Simulation summary

compound; space group; functional; remark; energy relative to the composition-weighted average of Nb3WO6 and Ta3WO6 in their R3 forms [meV per atom]
TaNb2WO6; R3, #146; r2SCAN; doubtful: the cell and its end members may not have kept one structure; -2.153